Computed values

With DFT-PBE, we obtain for a sheet of Fe2AsCl (remark: doubtful) a work function of 5.17 eV.
With PBE+D3(BJ), we obtain for ordered InTe$_{0.5}$Se$_{0.25}$S$_{0.25}$ (space group P3m1, #156) ((0001) biaxial strain, ε = +1.5%) a volume per atom of 32.1 A^3/atom.
Calculations on ordered Ge$_{0.3}$Si$_{0.7}$ (space group Imm2, #44) ((001) biaxial strain, ε = -1.5%) with DFT-r2SCAN yield a directional harmonic mean hole mass ⟨1/m$_{h}$*⟩⁻¹ of 0.184 m_0, an E$_{strain}$ of 5.180 meV/atom and a half-trace of the in-plane stress tensor (compression negative) of -2.713 GPa.
Calculations on MoNi$_{6}$Si$_{6}$ (space group P6/mmm, #191) with DFT-PBE yield an E$_{f}$ of -0.47 eV per atom.
Calculations on AlN$_{3}$Ti$_{2}$ (space group C2/m, #12) with DFT-PBE yield a density of states within about 0.4 eV of the Fermi energy of 0.278 states/eV per atom, a Hill-averaged shear modulus G$_{H}$ of 183.0 GPa, a Young's modulus E in the Hill approximation of 445.4 GPa, a Hill-averaged Poisson ratio of 0.217, a polycrystalline longitudinal sound velocity of 10.16 km s⁻¹ and a speed of sound (shear waves, polycrystal) of 6.106 km s⁻¹.
With DFT (LDA), we obtain for B2 cobalt aluminide (space group Pm$\bar{3}$m, #221) an incompressibility of 207 GPa. Experiment gives CoAl (Pm-3m) a bulk modulus of 162 GPa (CsCl type).
With HSE03, we obtain for ordered Sn$_{0.25}$Si$_{0.25}$Ge$_{0.5}$ (space group Cm, #8) ((100) biaxial strain, ε = -3%) (remark: doubtful: so small a gap may close between the k-points) a computed band gap E$_{g}$ of 0.03 eV.
Calculations on CSi4 (space group R-3m) with PET-OMAD-S (machine-learned potential) yield a volume per atom of 15.8 A^3/atom.
Calculations on Co$_{2}$NdPbSn (space group P4/nmm, #129) with DFT-PBE yield a volume per atom of 20.8 A^3/atom.
With DFT-PBEsol, we obtain for Na2CoCrO4 (space group P-3m1) (remark: doubtful) a directional harmonic mean hole mass ⟨1/m$_{h}$*⟩⁻¹ of 6.668 m_0.
With rev-vdW-DF2, we obtain for BN$_{2}$Sc (space group Aem2, #39) (in the unit cell of GaBN$_{2}$) (remark: doubtful) a directional harmonic mean hole mass ⟨1/m$_{h}$*⟩⁻¹ of 1.339 m_0.
Calculations on SbSI (antimony sulfoiodide) (space group Pnma, #62) with DFT (LDA) yield an electron effective mass of 0.30 m_0.